r2SCAN+U predicts that ZnNiTiO₄ (#74) has an average on-site harmonic force constant for zinc of 163 N/m, an average on-site harmonic force constant for nickel of 214 N/m, an average on-site harmonic force constant for titanium of 299 N/m and an average on-site harmonic force constant for oxygen of 210 N/m.
r2SCAN with spin–orbit coupling predicts that conduction electrons in LaIrO₃ (#62) (remark: The undoped crystal's own electrons and holes change the coefficient by 10 μV/K or more up to 10¹⁹ per cm³ at 900 K, and the second set's often at heavier doping and lower temperature too. Those values hang on the gap, and on giving electrons and holes the same relaxation time. r2SCAN usually makes a gap too narrow. HSE06 gives these bands a gap of 2.16 eV) has a thermoelectric power (TEP) at 600 K with doping of 1e+18 per cubic centimetre of -790 uV/K, a thermoelectric power (TEP) at 600 K with doping of 1e+19 per cubic centimetre of -593 uV/K, a thermoelectric power (TEP) at 600 K with doping of 1e+20 per cubic centimetre of -397 uV/K and a thermoelectric power (TEP) at 600 K with doping of 1e+21 per cubic centimetre of -214 uV/K.